Calculations on a Zn atom (bonded to 3 O; to 4 O without the defect; 1.91 Å from the defect) at an O vacancy (charge 0; the missing O was bonded to 2 In and 2 Zn; nearest metals In at 1.5 Å, Zn at 1.9 Å, Zn at 2.4 Å, In at 2.5 Å and Zn at 2.9 Å) in a-InZnO (In:Zn = 1:2) with r2SCAN (remark: such values missed their lab check; a learned potential made the glass; includes a lasting rearrangement of the glass) yield a ⁶⁷Zn quadrupolar coupling constant C_Q of 14.4 MHz and an asymmetry ηQ of the quadrupole coupling tensor of 0.52.